A W-for-Hf substitution neighboring an Y-for-Hf substitution in baddeleyite-type hafnium dioxide (charge 0, spin 1/2, about C1 symmetry, nucleus: O with 1 W at 2.11 Å and 3 Hf at 2.17 to 2.27 Å, 2.11 Å from the atom with the most spin) was studied in DD-PBE0 on HSE06 geometries, where its isotropic ¹⁷O hyperfine coupling a equals -0.38 MHz, its axial ¹⁷O hyperfine coupling b (A∥ = a + 2b) equals -4.88 MHz, its quadrupole coupling eQVzz/h of ¹⁷O equals -2.37 MHz and its net spin on the atom (in its Voronoi cell) equals 0.037 electrons.
A Mg-for-Al substitution neighboring a Zn-for-Al substitution in sapphire (aluminium oxide) (charge +1, spin 3/2, about C1 symmetry, nucleus: O with 2 Al at 1.85 to 1.93 Å, 1 Mg at 1.95 Å and 1 Zn at 1.98 Å, 4.2 Å from the atom with the most spin) was studied in DD-PBE0 on HSE06 geometries, where its isotropic ¹⁷O hyperfine coupling a equals -14.6 MHz, its axial ¹⁷O hyperfine coupling b (A∥ = a + 2b) equals -18.3 MHz, its quadrupole coupling eQVzz/h of ¹⁷O equals -6.97 MHz and its net spin on the atom (in its Voronoi cell) equals 0.364 electrons.
Nb on Zr's site next to interstitial H in monoclinic ZrO2 in P21/c (charge +1, spin 1/2, about C1 symmetry, nucleus: O with 1 H at 1.93 Å, 1 Nb at 2.05 Å and 2 Zr at 2.10 to 2.16 Å, 2.05 Å from the atom with the most spin) was studied in HSE06 hybrid DFT, where its isotropic ¹⁷O hyperfine coupling a equals 2.32 MHz, its axial ¹⁷O hyperfine coupling b (A∥ = a + 2b) equals -3.91 MHz, its quadrupole coupling eQVzz/h of ¹⁷O equals -1.67 MHz, its field-gradient asymmetry η equals 0.38, its net spin on the atom (in its Voronoi cell) equals 0.032 electrons and its net p spin on the atom (in its PAW sphere) equals 0.005 electrons.
Within PBEsol on HSE06 geometries, Li on Mg's site next to a vacancy of O in MgO in Fm-3m (charge 0, spin 1/2, about C4v symmetry, nucleus: O with 6 Mg at 2.09 to 2.11 Å, 4.66 Å from the atom with the most spin, mean of 4 alike) is found to have an isotropic ¹⁷O hyperfine coupling a of -2.12 MHz, an axial ¹⁷O hyperfine coupling b (A∥ = a + 2b) of -0.16 MHz, a quadrupole coupling eQVzz/h of ¹⁷O of -0.05 MHz and a net spin on the atom (in its Voronoi cell) of 0.001 electrons.
Al on Zr's site next to Ti on Hf's site in HfZrO4 in Pc (polar orthorhombic phase, Hf and Zr in alternate (001) planes, charge -2, spin 1/2, about C1 symmetry, nucleus: O with 1 Ti at 2.03 Å, 1 Zr at 2.06 Å and 1 Hf at 2.11 Å, 2.03 Å from the atom with the most spin) was studied in PBEsol on HSE06 geometries, where its isotropic ¹⁷O hyperfine coupling a equals 4.50 MHz, its axial ¹⁷O hyperfine coupling b (A∥ = a + 2b) equals -1.59 MHz, its quadrupole coupling eQVzz/h of ¹⁷O equals 1.55 MHz and its net spin on the atom (in its Voronoi cell) equals 0.010 electrons.